adsorbed layer of NO on Si-terminated Mo3Si(110), A = 1.35 nm²
functional: optB88-vdW//rev-vdW-DF2
remark: not checked against measurements
mean adsorption energy (per adsorbate, negative for favorable adsorption) at a surface density of 0.7 nm⁻²: -2.32 eV
mean adsorption energy (per adsorbate, negative for favorable adsorption) at a surface density of 3.0 nm⁻²: -2.31 eV
mean adsorption energy (per adsorbate, negative for favorable adsorption) at a surface density of 5.9 nm⁻²: -2.27 eV
mean adsorption energy (per adsorbate, negative for favorable adsorption) at a surface density of 8.9 nm⁻²: -2.15 eV

aqueous species In(C3H5NO2S)(H2O)4⁺, distorted octahedral, singlet, ligand bound by 1 amine N and 1 thiol S; ligand, in any protonation state: L-cysteinate
functional: B3LYP-D4/C-PCM with no outer waters
In–N(amine) bond length: 2.283 Å
bond length from In to the ligand's thiol S: 2.453 Å
shortest In–O(water) distance: 2.264 Å
longest In–OH2 bond length: 2.303 Å

amorphous InGaZnO4 generated with a cooling rate of 3 K/ps, O atom (bonded to 2 Ga and 1 Zn; 3.70 Å from the defect) at interstitial H (charge -1; as a hydroxyl; nearest metals Ga at 2.2 Å, In at 2.5 Å, Zn at 2.6 Å, Ga at 2.7 Å and Ga at 2.8 Å)
functional: LAK on r2SCAN geometries
remark: such values missed their lab check; a learned potential made the glass; it may ionize in a larger cell; metals trap two of the electrons, and in HSE06 such forms are almost never as stable as charge +1; includes a lasting rearrangement of the glass
oxygen-17 quadrupolar coupling C_Q: 4.36 MHz

extra La atom in OSG (SiCOH) with a CH3:Si ratio of 1:3, charge state q = +2, electron chemical potential at midgap, average over the cells' most stable sites
functional: HSE06 on r2SCAN geometries
remark: not checked against measurements; the glass is a bond-switching model
solution energy (atomic La reference): -4.18 eV

Zr2Al2O7 in the amorphous state, reaction Zr-O + H2O → Zr-OH + H-O of one molecule with one Zr-O bond, representative scissile bond of 2.06 Å, attacked Zr center 8-fold coordinated by O, departing O 3-fold by Zr, angled 111° and 121° from that bond
functional: r2SCAN+rVV10
remark: not checked against measurements; a learned potential made the glass; other bonds change too; the search is unsure in glasses with a metal
energy of the unreacted molecule adjacent to the bond vs. the isolated molecule and guest-free glass: 0.67 eV

one H2O molecule on free-standing graphene with a six-atom hole (one ring) whose 6 rim atoms each carry one H
functional: transition-state theory on r2SCAN+rVV10
remark: not checked against measurements; rough, by a factor of ten or more; no tunnelling
log₁₀ of the per-pore translocation rate in s⁻¹ from gas at 25 °C and 1 bar: -12.6
per-pore permeation prefactor as log₁₀(A/s⁻¹), from the free gas at 25 °C and 1 bar: 3.3
log₁₀ of the per-pore translocation rate in s⁻¹ from gas at 400 °C and 1 bar: -2.9
per-pore permeation prefactor as log₁₀(A/s⁻¹), from the free gas at 400 °C and 1 bar: 4.2

quartz (SiO2) (space group #154), complex formed by a vacancy on the O sublattice and substitutional Ge on the Si site, charge -1, spin 1/2, about C1 symmetry, nucleus: O with 2 Si at 1.60 to 1.64 Å, 3.71 Å from the atom with the most spin
functional: HSE06
remark: a lower, rearranged state exists
atomic p spin population ρp (PAW sphere): 0.040 electrons

stepped Mo(321) with one Mo atom at a depth of 4.0 Å replaced by Mn
functional: r2SCAN+rVV10 on rescaled rev-vdW-DF2 geometries
remark: the same calculation in rev-vdW-DF2 missed its lab check on pure metals; its moment differs between functionals, so its structure may too
ΔE_subst with atomic Mn(g) as source and Mo(s) as sink: -3.02 eV

Ga-Zn-O in the amorphous phase (Ga:Zn at. ratio 5:1), O atom (bonded to 3 Ga; 3.84 Å from the defect) at an O vacancy (charge 0; the missing O was bonded to 2 Ga and 2 Zn; nearest metals Ga at 1.5 Å, Ga at 1.7 Å, Zn at 2.5 Å, Zn at 2.6 Å and Ga at 3.3 Å)
functional: r2SCAN
remark: such values missed their lab check; a learned potential made the glass
oxygen-17 quadrupolar coupling C_Q: -5.65 MHz
ηQ: 0.82

the gas-phase dissociative electron attachment e⁻ + MoCpF2 → MoF2⁻ + Cp
functional: PBE0-D3(BJ)//ωB97X-D3(BJ)
remark: not checked against measurements; a ground state's spin is unsure
thermochemical threshold Eth(0 K): 2.15 eV

diamond cubic Si, complex formed by a substitutional Zn impurity and a substitutional S impurity, charge 0, atom: Si with 1 S at 2.34 Å and 3 Si at 2.35 to 2.37 Å, 2.3 Å from the defect
functional: PBEsol ΔSCF on r2SCAN geometries
remark: such values missed their lab check; one k-point can split like atoms by about 0.3 eV; the frozen core may make Si's shifts 10 to 20% too large; less sure, as charge may have moved towards the hole
Si 2p core-level shift relative to the perfect crystal: 0.90 eV

1,3-cyclohexadiene/Ir(211) adsorption system, chd: 1,3-cyclohexadiene
functional: detailed balance with unit sticking on optB88-vdW//rev-vdW-DF2
remark: the same calculation in rev-vdW-DF2 missed its lab check on binding energies
lg(k_des/s⁻¹) at T = 200 °C: -16.4
lg(k_des/s⁻¹) at T = 300 °C: -10.4
lg(k_des/s⁻¹) at T = 400 °C: -6.2

substitutional defect (CO)_Se in an unsupported 2H-MoSe2 monolayer
functional: HSE06
stable charge state at midgap Fermi level: 0.00 e
upper limit of the stable charge-state range: 0.00 e
lowest stable charge state: -1 e

A-La2O3, complex formed by an interstitial H atom and substitutional Al on the La site, global-minimum configuration found for each charge state
functional: HSE06
remark: not checked against measurements
thermodynamic transition level ε(+1/-1) relative to the valence band maximum at a hydrostatic volumetric strain of -1.5%: 3.599 eV
thermodynamic transition level ε(+1/-1) relative to the valence band maximum at a hydrostatic volumetric strain of +1.5%: 3.598 eV
Fermi level above EV at which the stable charge state changes between +1 and -1, with -2% biaxial strain in the (001) plane: 3.626 eV
Fermi level above EV at which the stable charge state changes between +1 and -1, with +2% biaxial strain in the (001) plane: 3.493 eV
thermodynamic transition level (+1/-1) relative to the valence band maximum, uniaxial stress along [100] giving -1% strain, energetically preferred orientation: 3.576 eV
thermodynamic transition level (+1/-1) relative to the valence band maximum, uniaxial stress along [100] giving +1% strain, energetically preferred orientation: 3.587 eV

CHCNH2(ads) on NiSi(111) with Ni/Si termination
functional: RPBE//rev-vdW-DF2
remark: the same calculation in rev-vdW-DF2 missed its lab check
binding energy to the surface (negative if bound): -2.48 eV
reaction energy to form it from the gases CH4, NH3 and H2: 2.77 eV

ligand-exchange intermediate for TiBr4(g) + AlH3(g) → TiHBr3(g) + AlH2Br(g), S = 0, new bonds formed and old bonds not yet broken
functional: ωB97X-D3(BJ)
d(Ti–Br) for the bond broken by the reaction: 2.51 Å
Ti–Br Mayer BO (bond cleaved in the reaction): 0.74
d(Al–H) for the bond broken by the reaction: 1.67 Å
Al–H Mayer BO (bond cleaved in the reaction): 0.46
r_Ti–H (bond formed during the reaction): 1.84 Å
Ti–H Mayer BO (bond made in the reaction): 0.47

Al3Y (space group P63/mmc), Y on Al's site paired with one Al vacancy
functional: PBEsol
remark: the same calculation in r2SCAN missed its lab check on diffusion in compounds
effective defect formation energy in the stoichiometric compound at 300 °C: 3.13 eV

the aqueous cleavage of the Si-N bond of Si(CH3)(OH)2-NHSiH3 (a cluster model of SiCN) by water (helped by H3PO4), 3 further explicit waters, etchant at 1 mol/L, associative path
functional: ωB97M-V/C-PCM//B3LYP-D4
remark: this method missed its lab check; the change with temperature is unreliable; ωB97M-V's Si-N barriers are far below those from measured etch rates
log₁₀(k_TST/s⁻¹) per bond (80 °C, [etchant] = 1 M): 3.8
log₁₀(k_TST/s⁻¹) per bond (160 °C, [etchant] = 1 M): 3.4

a-InGaZnO (In:Ga:Zn = 3:1:1), H atom (neighbours Zn at 1.72 Å (which has 4 O), In at 1.89 Å (4 O); nearest O at 2.49 and 2.52 Å) at interstitial H (charge 0; as H on metal; nearest metals Zn at 1.7 Å, In at 1.9 Å, In at 3.4 Å, In at 3.5 Å and Zn at 3.6 Å)
functional: r2SCAN
remark: a learned potential made the glass; the structure isn't a minimum in HSE06; this form is never the stable one in HSE06
¹H a_iso: 376 MHz
¹H A-tensor principal value (smallest by absolute value): 374 MHz
principal hyperfine parameter Aii of ¹H (second largest in magnitude): 375 MHz
¹H hyperfine interaction along the principal axis of strongest coupling: 380 MHz

SiH3Br(ads) on Si-terminated WSi2(112), tetragonal phase
functional: r2SCAN+rVV10//rev-vdW-DF2
remark: the same calculation in rev-vdW-DF2 missed its lab check
binding energy to the surface (negative if bound): -0.42 eV
reaction energy to form it from the gases SiH4, HBr and H2: -1.19 eV

gas-phase dissociative electron attachment e⁻ + MgCl(OEt) → MgCl + OEt⁻
functional: PBE0-D3(BJ)//ωB97X-D3(BJ)
remark: not checked against measurements
thermochemical threshold Eth(0 K): 2.26 eV

pristine Cu(111), tricarbonyl(trimethylenemethane)ruthenium adsorbed on a full inhibitor layer of ethanol (bound by EtOH → C2H5O* + ½ H2; 4.7 per nm²), A = 1.48 nm², P = 10 Pa
functional: transition-state theory on rev-vdW-DF2//r2SCAN+rVV10
remark: not checked against measurements; with estimated vibrations
log10 θeq of the intact molecule at 250 °C, neglecting reactions: -11.6

gas-phase dissociative electron attachment e⁻ + Ru(tBu-dad) → Ru⁻ + tBu-dad, tBu-dad: 1,4-di-tert-butyl-1,4-diazabutadiene
functional: PBE0-D3(BJ)//ωB97X-D3(BJ)
remark: not checked against measurements; a ground state's spin is unsure; an atom's spin-orbit lowering may be too small
thermochemical threshold Eth(0 K): 1.61 eV

O⁻ + IrOF2⁺ ion-pair channel of gas-phase IrO2F2 under electron impact
functional: ωB97M-V//ωB97X-D3(BJ)
remark: not checked against measurements
thermochemical threshold Eth(0 K): 11.96 eV

a-InGaZnO (In:Ga:Zn = 2:1:2), O atom (bonded to 1 In and 3 Zn; 3.12 Å from the defect) at an O vacancy holding one H (charge +1; as H on metal; the missing O was bonded to 1 In, 1 Ga and 2 Zn; nearest metals Zn at 2.0 Å, Zn at 2.0 Å, Ga at 2.2 Å, In at 2.9 Å and Zn at 3.1 Å)
functional: HSE06 on r2SCAN geometries
remark: such values missed their lab check; a learned potential made the glass; includes a lasting rearrangement of the glass
oxygen-17 quadrupolar coupling C_Q: -1.53 MHz

Al3Sc, A step (close-packed, with a square microfacet) on the (111) surface, L12 structure, unreconstructed, one layer high, from the vicinal (223) surface with terraces 11.6 Å wide, lowest-energy edge termination in PBEsol at midway chemical potentials, whose least coordinated atom is Sc with 7 neighbours, with 0.33 more Sc atoms per period than the crystal and its terraces would have, for the Al atom with 10 neighbours within 3.46 Å
functional: PBEsol
outward relaxation perpendicular to the vicinal surface relative to the bulk-terminated position: 0.11 Å
mean signed deviation of bond lengths from their bulk values: 0.7 %

Al7BN8 (space group #8), substitutional Ta on the B site, ordered phase of the alloy
functional: HSE06
remark: spin-orbit coupling matters here, and is left out; less sure for a partly filled d or f shell; the host's gap may be too narrow
(+/2+) charge transition level above the VBM: 2.99 eV
(+/2+) charge transition level below the CBM: 2.07 eV
(0/+) charge transition level above the VBM: 3.62 eV
donor ionization energy (0/+): 1.44 eV

third intermediate in the aqueous oxidation of the Si-H bond of SiHF2-H by HO2⁻, 3 further explicit waters, etchant at 1 mol/L, multistep oxidation; at this point: adduct
functional: B3LYP-D4/C-PCM
interatomic distance r(Si-H) for the bond to the departing group: 1.478 Å
d(Si–O) of the new bond: 1.954 Å
entering group–reaction centre–leaving group bond angle: 82 degrees

the gas-phase protolysis NiCl2 + HCOOH → Ni(HCOO)Cl + HCl
functional: ωB97X-D3(BJ)
length of the reacting Ni–Cl bond in the first reactant: 2.07 Å
Ni–Cl Mayer bond order in the first reactant (reacting bond): 1.15
net charge on the Ni atom in reactant 1 by Hirshfeld partitioning: 0.41 e
length of the reacting H–O bond in the second reactant: 0.97 Å
Mayer bond order of the reacting H-O bond in the second reactant: 0.95

GaN(0001) with a mixed termination of 75% Ga–OH and 25% Ga–H2O, etch step *Ga + *OH + HCl(g) → *Ga-Cl + H2O(g) (HCl turning OH into H2O), cell area 1.05 nm²
functional: ωB97M-V//r2SCAN+rVV10
remark: not checked against measurements; a better way to the gas may need less; a higher saddle may lie on the way; other bonds change too; the polar slab has an unscreened field; the saddle covers only a later part of the step; the saddle may be that of another motion; the surface is metastable, as it has a lower form
overall activation barrier including product desorption (maximum energy increase from any state to a subsequent one): 0.33 eV

zinc-blende InP, substitutional Mn on the In site, atoms exchanged with reservoirs of the pure elements
functional: r2SCAN+rVV10 with HSE06 band edges
remark: not checked against measurements
ΔHf (EF = E_VBM + Eg/2): 0.39 eV
most stable charge state with the Fermi level at midgap: -1 e

thermal ALD cycle Ir(CH2CHCH2)(CO)3 → purge → AlI3 → purge → H2 → purge for IrAl on the Al/Ir-terminated (110) surface of IrAl, doses: 10 Pa for 2 s then 100 Pa for 10 s then 100 Pa for 10 s, with 5 s purges
functional: a mean-field microkinetic model on RPBE//rev-vdW-DF2 (worse than guessing on published processes)
remark: this model missed its lab check; growth from the precursor alone may be false; the model has no sink for the precursor's carbon, so any that stays limits growth; no growth of IrAl, with solid C favoured; that may be false, as this functional puts deposition too far uphill
net Al atom uptake per ALD cycle at 100 °C: 0.00 atoms/nm²
net Ir atom uptake per ALD cycle at 100 °C: 0.00 atoms/nm²